[DFT (LDA)] hexagonal Ba₄CaAl₅Sn (space group P6̄m2, no. 187), neutral native Ba interstitial, 33-atom cell: DOS within ~0.4 eV of EF = 0.415 states/eV per atom
[PBEsol0] trigonal In₄Al₂As₅Sb (space group P3m1, no. 156), neutral In on the As site (site 1 of 5), 36-atom cell (remark: doubtful: the moment doesn't fit the electron count, so bands are partly filled on this k-mesh): calculated energy gap between occupied and unoccupied states = 0.000 eV, total spin moment per cell = 1.5 μB, maximum local spin moment = 0.134 μB